First-principles data

[LAK with a full core hole on r2SCAN geometries] amorphous oxide with a metal composition of In:Ga:Zn = 2:3:1, O atom (neighbours Zn at 1.98 Å (which has 4 O), In at 2.11 Å (5 O), In at 2.11 Å (6 O)), non-defective cell, melt-quench realization 8, spectrum broadened by 1 eV, photon energies calibrated using the experimental ZnO peak (remark: such values missed their lab check; a learned potential made the glass): O K-edge XANES onset energy at σ = 0.25 Mb = 531.09 eV, intensity-weighted mean energy of the O K-edge absorption (528–548 eV) = 538.09 eV, position of the 1st of 4 absorption peaks at the O K edge = 532.2 eV, energy of the 2nd of 4 maxima in the oxygen K-edge X-ray absorption spectrum = 535.8 eV, O K-edge XANES peak position (peak 3 of 4) = 537.6 eV, O K-edge XANES peak energy (peak 4 of 4) = 540.1 eV